Computed values

We ran r²SCAN+rVV10 on a lone Bi ad-atom directly on AlN(10-10), with no layer in between (prior to any reaction with the substrate) (remark: this method missed its lab check) and found that its binding energy against the free atom (positive if bound) is 2.02 eV. We ran r²SCAN+rVV10 on a single Au adatom on H-terminated Si(111) (one H per surface Si atom) (including reactions with the surface) (remark: this method missed its lab check; it reacts with the surface, and a lower structure may well be missing) and found that its binding energy against the free atom (positive if bound) is 1.16 eV. We ran r²SCAN+rVV10 on a lone Mo atom on otherwise adsorbate-free θ-TaN(0001) with Ta as the outermost layer (prior to any reaction with the substrate) (remark: this method missed its lab check; the program warned about an electronic state; the slab's magnetism may be an artefact) and found that its binding energy against the free atom (positive if bound) is 4.98 eV. We ran r²SCAN+rVV10 on a single Cu adatom on Ru(0001), with a quarter layer of O in hcp hollows (2×2) (prior to any reaction with the substrate) (remark: this method missed its lab check; the slab's magnetism may be an artefact) and found that its binding energy against the free atom (positive if bound) is 3.16 eV. When an isolated Al adatom on single-layer MoS2 (prior to any reaction with the substrate) is calculated with rev-vdW-DF2 (remark: the same calculation in r2SCAN+rVV10 missed its lab check), the binding energy against the free atom (positive if bound) is 1.52 eV. When a single Ir adatom on α-cristobalite SiO2(101) with 4.9 Si-CH3 per nm² (prior to any reaction with the substrate) is calculated with HSE06+D3(BJ)//r²SCAN+rVV10 (remark: the same calculation in r2SCAN+rVV10 missed its lab check; rests on an intact structure that is metastable against reacting with the surface), the binding energy against the free atom (positive if bound) is 0.57 eV. When a single Cu adatom on monolayer WS2 (unreacted with the surface) is calculated with HSE06+D3(BJ)//r²SCAN+rVV10 (remark: the same calculation in r2SCAN+rVV10 missed its lab check), the binding energy against the free atom (positive if bound) is 1.09 eV. We ran DFT-PBEsol on a single W adatom on Cu(100) (unreacted with the surface) (remark: the same calculation in r2SCAN+rVV10 missed its lab check) and found that its binding energy against the free atom (positive if bound) is 4.15 eV. We ran RPBE on Co/Mo(110) (single adatom) (prior to any reaction with the substrate) (remark: the same calculation in r2SCAN+rVV10 missed its lab check) and found that its binding energy against the free atom (positive if bound) is 3.95 eV. We ran DFT-PBEsol on a single W adatom on Si0.5Ge0.5(100)-(2×1), with one H on each dimer atom (including reactions with the surface) (remark: the same calculation in r2SCAN+rVV10 missed its lab check; it reacts with the surface, and a lower structure may well be missing) and found that its binding energy against the free atom (positive if bound) is 5.47 eV. When a lone Ni ad-atom directly on InP(110), with no layer in between (including reactions with the surface) is calculated with DFT-PBEsol (remark: the same calculation in r2SCAN+rVV10 missed its lab check; an atom lies within the surface; it reacts with the surface, and a lower structure may well be missing), the binding energy against the free atom (positive if bound) is 4.59 eV. When one Al atom adsorbed on bare β-Mo2N-type tetragonal W2N(001) (prior to any reaction with the substrate) is calculated with RPBE (remark: the same calculation in r2SCAN+rVV10 missed its lab check; the surface is metastable, as it has a lower form), the binding energy against the free atom (positive if bound) is 3.63 eV. When an isolated Al adatom on clean β-Si3N4(0001) (prior to any reaction with the substrate) is calculated with HSE06+D3(BJ)//r²SCAN+rVV10 (remark: the same calculation in r2SCAN+rVV10 missed its lab check; the program warned about an electronic state; the surface is metastable, as it has a lower form), the binding energy against the free atom (positive if bound) is 5.10 eV. We ran RPBE on a single Ta adatom on W(110) (unreacted with the surface) (remark: the same calculation in r2SCAN+rVV10 missed its lab check) and found that its binding energy against the free atom (positive if bound) is 6.69 eV. When a single Mo adatom on TiN(111), with a full layer of NH in the places of the next N (unreacted with the surface) is calculated with r²SCAN+rVV10 (remark: this method missed its lab check; rests on an intact structure that is metastable against reacting with the surface; an idealized termination), the binding energy against the free atom (positive if bound) is 2.57 eV. When an isolated Re adatom on single-layer WSe2 (prior to any reaction with the substrate) is calculated with HSE06+D3(BJ)//r²SCAN+rVV10 (remark: the same calculation in r2SCAN+rVV10 missed its lab check; rests on an intact structure that is metastable against reacting with the surface), the binding energy against the free atom (positive if bound) is 0.78 eV.